Computed values

At the PET-OMat-S (machine-learned potential) level, AuAg4Al [Cmmm] shows a bulk modulus of 100 GPa.
According to hybrid DFT (HSE06), xenotime-type DyAsO$_4$ (remark: doubtful) has a calculated band gap of 5.20 eV.
According to r²SCAN+SOC, Pt$_2$CuIn$_4$ [R-3m, No. 166] (remark: doubtful: it includes the strain energy of another functional's geometry) has a formation energy of -0.39 eV/atom.
At the DFT (LDA) level, a Zn atom occupying an Al lattice site in TiAlN$_2$ [I-42d, No. 122] (1-in-8 replacement) shows a substitution energy of 1.63 eV.
According to DFT (LDA), a neutral Bi vacancy in Ga$_2$SbBi [P-4m2, No. 115] (supercell size: 32 atoms, reference: pure elements) (remark: doubtful: it includes the strain energy of another functional's geometry) has a formation energy of 2.87 eV.
At the optPBE-vdW level, the PdTl$_2$F$_6$ (110) surface [Fm-3m, No. 225] (12.1 Å slab) shows an electron affinity of 5.45 eV.
At the r²SCAN+D4 level, HgZn3S3Te [Cm] shows a calculated widest gap near the Fermi level of 0.457 eV and a calculated gap between filled and empty levels of 0.457 eV.
At the HSEsol level, the WCu$_4$Al$_3$ (110) surface [P4/mmm, No. 123] (9.7 Å slab) (remark: doubtful) shows a density of states within about 0.2 eV of the Fermi level of 0.200 states/eV per atom.
According to hybrid DFT (HSE06), YFe2AsP [Fmm2] has a density of states within about 0.4 eV of the Fermi level of 0.268 states/eV per atom.
At the DFT (r2SCAN) level, In$_3$Al$_3$PAs$_5$ [Pm, No. 6] shows a lattice constant a of 7.164 Å, a lattice constant b of 4.136 Å and a lattice constant c of 10.16 Å.
At the LDA+U level, a Co atom occupying a Hf lattice site in HfS$_3$ [P2$_1$/m, No. 11] (1-in-8 replacement) (remark: doubtful: the moment doesn't fit the electron count, so bands are partly filled on this k-mesh) shows a net spin moment of the cell of 0.813 μB and a largest spin moment on one atom of 0.124 μB.
At the hybrid DFT (HSE06) level, an Ag atom occupying an Au lattice site in AuCu I (1-in-16 replacement) shows a density of states within about 0.4 eV of the Fermi level of 0.218 states/eV per atom.
According to r²SCAN+rVV10, ZrTa$_2$AlC$_2$ [P6$_3$/mmc, No. 194] (remark: doubtful: the average over energy may be far from the value at the Fermi level itself, and can even change the other way) has a density of states within about 0.4 eV of the Fermi level of 0.268 states/eV per atom.
At the DFT (r2SCAN) level, La substituting for Sr in Sr2IrPt3Ge4 [C222] (1 in 6) shows a density of states within about 0.4 eV of the Fermi level of 0.427 states/eV per atom.
At the rVV10 level, a P atom occupying a S lattice site in NbMoSSe$_3$ [Pmm2, No. 25] (1-in-4 replacement) shows a density of states within about 0.4 eV of the Fermi level of 0.575 states/eV per atom.
At the DFT (r2SCAN) level, Cs$_4$RhO$_4$ [C2/m, No. 12] shows a largest spin moment on one atom of 1.467 μB.